Simulation summary

DFT (PBEsol) gives BaPdSi$_2$ (R$\bar{3}$m) a resistivity at 300 K of 31.4 μΩ cm.

hybrid DFT (HSE06) predicts that AgCuAlGaTe$_4$ (I$\bar{4}$) has a theoretical band gap of 0.96 eV.

DFT (PBEsol) predicts that ordered Ga$_{0.25}$Al$_{0.75}$As (P$\bar{3}$m1) (remark: without LO-TO splitting) has a highest zone-center phonon frequency of 349 cm⁻¹.

hybrid DFT (HSE06) predicts that La$_2$Zr$_2$BiPb (Imma) has a volume of 29.6 Å³ per atom.

rSCAN gives MnCoSi$_4$ (P4/mmm) a density of states within about 0.2 eV of the Fermi level of 0.557 states/eV per atom, a spin polarisation near the Fermi level of -38.00 % and a largest spin moment on one atom of 0.684 μB.

PET-MAD-S 1.6 (machine-learned potential) gives Ta$_3$Mo$_5$ (P4/mmm) (remark: without LO-TO splitting) a highest zone-center phonon frequency of 244 cm⁻¹.

hybrid DFT (HSE06) predicts that AgC2N3 (Pnma) has a theoretical band gap of 4.89 eV.

HISS predicts that Lu$_2$PbBr$_2$ (R$\bar{3}$m) has a theoretical smallest direct gap of 1.259 eV.